NaAlNBr (space group R3m) by GGA-PBEsol → cell volume per atom 23.4 Å3/atom
Ta₅MoC₆ (space group Cmmm) by PW91 → DOS near E_F (about ±0.4 eV) 0.370 states/eV per atom
NbWTa₂S₃Te₃Se₂ (space group P3m1), -3% biaxial strain in the (0001) plane by rVV10 → out-of-plane strain ε_⊥ for the (0001) orientation 1.223 %
LiCaAlF₆ (space group P312) by PET-MAD-S 1.6 (machine-learned potential) → softest optical mode frequency at q = 0 (negative if unstable) 134.3 1/cm
CaZrO₃ (space group P4mm) by GGA-PBEsol → crystal density 4.244 g/cc, average distance from each atom to its closest neighbor 2.088 angstrom, unit-cell parameter a 4.032 angstrom, lattice parameter c 4.316 angstrom, mean Ca-site bond distance (CN = 4) 2.397 angstrom [measured: CaZrO3 (perovskite type, Pnma): density = 4.621 g/cm³ (X-ray cell volume)]
ordered Zr₀.₅Ti₀.₅SSe (space group Pm), +2.4% biaxial strain in the (100) plane, other dimensions held by PBE+D3(BJ) → E_strain 9.372 meV/atom, direction-averaged in-plane stress σ_ip (positive for tension) 3.273 GPa
β-Si₃N₄, -2.4% biaxial strain in the (0001) plane by GGA-PBEsol → unit-cell parameter a 7.444 angstrom, lattice parameter c 2.945 angstrom, crystal density 3.296 g/cc, average distance from each atom to its closest neighbor 1.710 angstrom, minimum distance from N to its nearest neighbors 1.705 angstrom, longest center-to-vertex distance in the N coordination polyhedron 1.729 angstrom [measured: unstrained Si3N4 (β, P63/m): a = 7.604, c = 2.908 Å, density = 3.2 g/cm³ (whisker)]
ordered Cd₀.₅Zn₀.₅Se₀.₅Te₀.₅ (space group Pmm2), -2.4% biaxial strain in the (100) plane by r²SCAN → theoretical E_gap 1.19 eV
NbSi₄C₅ (space group P3m1) by GFN1-xTB (tight binding) → DOS near E_F (about ±0.2 eV) 0.478 states/eV per atom
ordered AgAsS₁.₅Te₁.₅ (space group Cm) by GGA-PBE → mean first-shell distance at the As site 2.532 angstrom
In₄N₃F₃ (space group C2) by GGA-PBEsol → theoretical E_gap 0.00 eV
Au₄Ag (space group C2/m) by GGA-PBE (remark: doubtful: it includes the strain energy of another functional's geometry) → heat of formation -0.01 eV per atom
PdNiGeSi (space group Pmc2₁), +2% biaxial strain in the (001) plane by GGA-PBE → DOS near E_F (about ±0.2 eV) 0.313 states/eV per atom, E_strain 4.883 meV/atom, direction-averaged in-plane stress σ_ip (positive for tension) 2.778 GPa
HfSnS₄, sheet by HSEsol → theoretical E_gap 1.04 eV
ordered In₀.₅Ga₀.₅Sb (space group Cm) by DFT-LDA → relative energy taking the Cm atomic ordering with 39% unlike-species pairs as zero 8.024 meV/atom
Zr₅Co₃B (space group P6₃/mcm) by GGA-PBE → cell volume per atom 16.6 Å3/atom
ordered Ga₀.₄Al₀.₆P₀.₂Sb₀.₈ (space group R3m), +2% biaxial strain in the (0001) plane by DFT-LDA → E_strain 8.413 meV/atom, direction-averaged in-plane stress σ_ip (positive for tension) 2.426 GPa
HfZrSeS₃O₂, sheet, -1% biaxial strain in its plane by GGA-PBEsol (remark: doubtful) → E_vac − E_VBM 5.04 eV
TaVSe₅ (space group Pm), on the lattice of TaNbSe5 by GGA-PBEsol → net spin moment 0.26 Bohr magnetons per atom
CaF₂ (space group Fm3̄m), +0.75% uniaxial strain along [110] by GGA-PBE → E_strain 0.234 meV/atom, stress along the uniaxial loading direction (positive for tension) 0.681 GPa
spinel CdAl₂O₄, -0.8% uniaxial strain along [001] by MACE-MPA-0 (machine-learned potential) → cell volume per atom 10.8 Å3/atom
ZrCl, sheet by PET-OMAD-S (machine-learned potential) → softest optical mode frequency at q = 0 (negative if unstable) 83.60 1/cm
ScAg₂ (space group I4/mmm) by PBEsol+SOC → DOS near E_F (about ±0.2 eV) 0.414 states/eV per atom, average electron speed at the Fermi level 5.075 10⁵ m/s
ordered ZnS₀.₅Se₀.₅ (space group I4̄2m) by MACE-MPA-0+D3(BJ) (machine-learned potential) → heat of formation -0.77 eV per atom
ordered SrHf₀.₅Zr₀.₅O₃ (space group P4/mmm), at 10 GPa by GGA-PBEsol (remark: doubtful) → directional harmonic mean hole mass ⟨1/m_h*⟩⁻¹ 1.174 m_0
ordered In₀.₅Al₀.₅As₀.₅P₀.₅ (space group Pmm2) by GGA-PBEsol → unit-cell parameter a 4.067 angstrom, b 4.092 angstrom, lattice parameter c 5.766 angstrom, crystal density 4.287 g/cc, average distance from each atom to its closest neighbor 2.451 angstrom, minimum distance from As to its nearest neighbors 2.460 angstrom
AlB₃N₄ (space group P3m1), -2% biaxial strain in the (11-20) plane by GGA-PBE → E_strain 15.14 meV/atom, direction-averaged in-plane stress σ_ip (positive for tension) -16.53 GPa
Ga₂AlPAs₂ (space group P3m1) by GGA-PBE → unit-cell parameter a 4.005 angstrom, lattice parameter c 9.807 angstrom, crystal density 4.232 g/cc, average distance from each atom to its closest neighbor 2.432 angstrom
WMoSe4, sheet, +0.75% uniaxial strain in its plane, at right angles to a shortest lattice vector by GFN1-xTB (tight binding) → theoretical E_gap 1.60 eV
Pd6Ge2Si (space group P-6), -2.4% biaxial strain in the (0001) plane by PET-MAD-S 1.6 (machine-learned potential) → cell volume per atom 14.7 Å3/atom
NbZrCN (space group R3m), at 10 GPa by GGA-PBE → dilatation ΔV/V -3.444 %
Y₂Ge₂O₅ (space group P3̄m1), on the lattice of Sc2Ge2O5 by PBEsol0 → theoretical E_gap 2.37 eV